DD-RSH-CAM run on ordered Ga₀.₁₂₅Al₀.₈₇₅N [Cm], arsenic incorporated on the nitrogen sublattice, an ordered alloy, on the 2a site with 3 Al + 1 Ga neighbours at a mean 1.91 Å finished: E_ZPL (electron capture, initial charge +1) = 4.27 eV, reorganisation energy λ for electron capture by a centre of charge +1 = 0.65 eV, average phonon energy for electron capture in charge state +1 = 69 meV, lower limit on the Huang–Rhys factor for electron capture by a center of charge +1 = 9.4, classical barrier height E_b for radiationless electron capture at defect charge +1 = 5.02 eV, PL peak position for radiative electron capture by the +1 charge state = 3.62 eV
harmonic transition-state theory on rev-vdW-DF2 run on reaction Al(C2H5)(acac)* → Al(acac)* + C2H5* on Al/Rh-terminated RhAl(110), acac: acetylacetonate (remark: this method missed its lab check on barriers) finished: log10(k_1/s⁻¹), forward step, T = 200 °C = 5.4, log10(k_1/s⁻¹), forward step, T = 300 °C = 7.1, log10(k_1/s⁻¹), forward step, T = 400 °C = 8.3, common logarithm of the rate constant of the back reaction in s⁻¹ per site, at 300 °C and unit coverages = 7.3
PBE0-D3(BJ)//ωB97X-D3(BJ) run on the gas-phase dissociation CoCl2(py) → CoCl(py) + Cl, py: pyridine (remark: not checked against measurements) finished: bond strength (BDE, 0 K) = 3.83 eV
DFT-PBEsol run on wurtzite-type GaN with lanthanum substituted on 16.7% of the cation sites, (0001) film at +2% biaxial strain, one quasi-random Ga40La8N48 cell, lowest unconstrained path found for polarization reversal in 48 formula units (remark: not checked against measurements) finished: activation barrier for ferroelectric switching = 60.4 meV per formula unit
r2SCAN + dilute-defect thermodynamics run on Al₂Lu [Fd-3m], lutetium-on-aluminum antisite (remark: not checked against measurements) finished: low-T effective defect formation energy, E_f^eff, for the on-stoichiometry crystal = 1.76 eV
PBE0-D3(BJ)//ωB97X-D3(BJ) run on gaseous Mo(OH)3, name: trihydroxomolybdenum (remark: not checked against measurements; a ground state's spin is unsure) finished: adiabatic ionization energy (AIE) = 7.50 eV
ωB97M(2) with measured sublimation enthalpies run on reaction MoO2F2(g) + 6 HCOOH(g) → Mo(s) + 6 CO2(g) + 3 H2(g) + 2 H2O(g) + 2 HF(g) (remark: the same calculation in ωB97M-V missed its lab check) finished: change in enthalpy on reaction, ΔH, at 298 K = -1.21 eV
ωB97M-V//r2SCAN+rVV10 run on Si(100)-(2×1), with one H on each dimer atom, etch step (*Ge)2(*SiH)SiF + HF(g) → (*Ge)(*SiH)SiF2 + *GeH (HF breaking the Si-Ge back bond; Ge in place of two of the site's Si neighbours), 1.18 nm² cell (remark: not checked against measurements) finished: ΔE_ads before reaction (negative if bound) = -0.36 eV, E(product) − E(separated reactants) = -0.73 eV
r2SCAN+rVV10 run on 180° domain wall on (010) in polar orthorhombic (Pca21) ZrO₂, with the tetragonal pattern kept and the polar layers shifted by half a cell, strained across the polar axis by 0% along a and +3% along b (remark: not checked against measurements) finished: calculated band gap (of a single domain, on the supercell's k-mesh) = 4.31 eV, calculated band gap (with the walls, on the supercell's k-mesh) = 4.30 eV, ΔE_v (relative to single domain) = 0.02 eV, change in conduction band minimum from the single-domain value = 0.01 eV
DFT (r2SCAN) run on amorphous In-Ga-Zn oxide (In:Ga:Zn = 2:1:2), O atom (neighbours Ga at 1.91 Å (which has 4 O), Zn at 2.00 Å (4 O), Zn at 2.08 Å (4 O), In at 2.31 Å (5 O); 2.37 Å from the defect) at interstitial H (charge 0; as H on metal; nearest metals Zn at 1.7 Å, Zn at 2.0 Å, In at 3.1 Å, Ga at 3.1 Å and Zn at 3.3 Å) (remark: a learned potential made the glass; the structure isn't a minimum in HSE06; this form is never the stable one in HSE06) finished: s-like net spin within the atom's PAW radius = 0.006 electrons, p spin population ρ_p inside the atom's PAW sphere = 0.139 electrons
r2SCAN+rVV10 run on single Fe atom on S-deficient freestanding monolayer 1T-HfS₂, one S atom removed from the top surface, at the transition state for passing through finished: h above the central plane of the sheet = -0.10 Å, Bader charge on the Fe atom = -0.05 e, distance of closest approach between Fe and S atoms = 2.38 Å, distance of closest approach between Fe and Hf atoms = 2.48 Å, distortion energy of the sheet = 0.39 eV
LAK ΔSCF on r2SCAN geometries run on a-In–Ga–Zn–O with cation ratio In:Ga:Zn = 2:2:1, O atom (of a hydroxyl; neighbours Ga at 1.93 Å (which has 5 O), In at 2.19 Å (6 O); H at 1.001 Å; 1.0 Å from the defect) at interstitial H (charge -1; as a hydroxyl; nearest metals Ga at 2.3 Å, In at 2.5 Å, In at 2.7 Å, In at 2.9 Å and Zn at 3.2 Å) (remark: a learned potential made the glass; metals trap two of the electrons, and in HSE06 such forms are almost never as stable as charge +1; without the cell's charged background, about 0.2 eV higher per unit of positive charge) finished: O 1s chemical shift in binding energy, referenced to the average of all O sites in the defect-free film = 0.62 eV
DFT (r2SCAN) run on InP [F-43m], under a constant hydrostatic pressure of 4 GPa, in shear on (111) along [11-2], other stresses relaxed, stress and strain counted from the hydrostatic state finished: ρv² of the slowest elastic wave under 28% shear strain = 5.3 GPa
PBE0-D3(BJ) on r2SCAN+rVV10 geometries run on glassy phosphosilicate network of composition Si₃₂P₄O₇₄ with 0.125 P atoms per Si, reaction Si-O + HF → Si-F + H-O of one molecule with one Si-O bond, at one 1.62 Å bond picked for a low transition state, with the attacked Si bonded to 4 O, and the leaving O to 2 Si at an angle of 132° to the bond (remark: not checked against measurements; the glass is a bond-switching model) finished: pre-reaction complex (PRC) formation energy from the free gas molecule and the empty glass host = -0.53 eV
RPBE ΔSCF on r2SCAN+rVV10 geometries run on bare, unpassivated (110) NiAl, Cl atom (bonded to Al and 2 Ni of the surface) of reacted SOCl2 (split into OS (on Al and Ni) and 2 × Cl (on Al and Ni)), coverage 1.08 per nm² (remark: not checked against measurements; other products may be lower) finished: Cl 2p3/2 BE shift (after adding the work function of the surface without adsorbates, reference: Cl attached to S in SOCl₂ vapor) = -2.82 eV
PBE0-D3(BJ)//ωB97X-D3(BJ) run on gas-phase electron-impact dissociative ionization AsO₂F + e⁻ → O⁺ + AsOF + 2e⁻ (remark: not checked against measurements) finished: thermochemical threshold at 0 K = 16.42 eV
HSE06 (partly with r2SCAN force constants) + T-matrix run on BN [F-43m], hydrogen interstitial, charge +1 (remark: not checked against measurements; the defect's scattering is probably a little low; a weak resonance can come from the cell's size; from a small supercell, whose images affect the defect strongly; rough, as an atom is too loosely held to be harmonic) finished: phonon-scattering resonance frequency f_res = 8.1 THz
DFT (r2SCAN) run on Si vacancy with added H near the interface of SiO2 on Si(001) (model 3), 3.4 Å into the Si from interface 1 (remark: one site in one model; this method missed its lab check) finished: length of the Si-H bond, charge -1 = 1.498 Å, ω_e of the Si-H stretch, charge state -1 = 2044 1/cm, anharmonic Si–H stretch-mode frequency at charge state -1 = 1926 1/cm, harmonic Si-D bond-stretching wavenumber, charge state q = -1 = 1471 1/cm, anharmonic stretch wavenumber of the Si-D bond, charge -1 = 1410 1/cm
RPBE run on atomic O/TiC(100), clean surface, coverage 0.82 per nm² (remark: the same calculation in r2SCAN+rVV10 missed its lab check) finished: adsorption energy, defined as E(adsorbate/surface) − E(surface) − E(free adsorbate) = -5.04 eV, adsorption energy referenced to half a gas-phase O₂ molecule = -2.14 eV
r2SCAN+rVV10 run on p-OSG (SiCOH) with 2 CH3 per 3 Si (cell composition Si₂₇C₁₈O₄₅H₅₄), reaction Si-O + NH3 → Si-NH2 + H-O of one molecule with one Si-O bond, at one 1.63 Å bond picked for a low product, with the attacked Si bonded to 3 O and 1 C, and the leaving O to 2 Si at an angle of 138° to the bond (remark: the glass is a bond-switching model) finished: calculated supercell bandgap at the Γ point prior to insertion of the molecule = 6.33 eV, calculated HOMO–LUMO gap of the reactant-complex cell at Γ = 5.28 eV, calculated transition-state band gap at Γ = 5.32 eV, calculated band gap E_g of the simulation cell (Γ point, product) = 5.90 eV
ωB97M-V//r2SCAN+rVV10 run on InEt3 adsorbed on bare amorphous InGaZnO4, coverage 0.86 per nm², reacted: split into InC4H10 (on O) and C2H5 (on In), 1 In-C bond opened (remark: not checked against measurements; one small patch, and a learned potential made the glass; other products may be lower) finished: ΔE_ads, reactive, from the gas phase (exothermic < 0) = -2.99 eV
DFT (r2SCAN) run on HfO₂ [Pca2₁], sulfur diffusing interstitially, path: the lowest for long-range travel along one line, charge +2 (remark: not checked against measurements) finished: diffusion energy barrier = 1.01 eV
DFT (r2SCAN) run on interstitial O at the Σ5 (210)[001] symmetric tilt grain boundary in L12 Al3Sc, most stable site, one solute atom per 1.12 nm² finished: nearest Al neighbor distance of the O solute = 1.83 Å, nearest Sc neighbor distance of the O solute = 2.20 Å, oxygen solute atomic volume from Voronoi analysis = 11.9 Å3
hybrid DFT (HSE06) run on Cu2O [Pn-3m], Ni on Cu's site (remark: spin-orbit coupling matters here, and is left out; less sure for a partly filled d or f shell; a charge may not be stable; this method missed its lab check) finished: (0/1-) defect level above the top of the valence band = 1.95 eV, (0/1-) defect level below the bottom of the conduction band = 0.09 eV